Computed values

formula, space group, system, method, remark, result
MgHgSeTe, R3m, under uniaxial strain of -1.5% in the [1-100] direction, DFT (PBEsol), -, lowest zone-center optical phonon frequency (negative if imaginary) 28.61 cm-1
NaIn3, Pm-3m, -, PET-OMAD-S (machine-learned potential), -, E_form -0.11 eV atom⁻¹
PtZnSb2, P-3m1, -, DFT (PBE), -, calculated band-gap energy 0.00 eV
V2SSe3, P3m1, -, DFT-LDA, doubtful: it includes the strain energy of another functional's geometry, E_form -0.81 eV atom⁻¹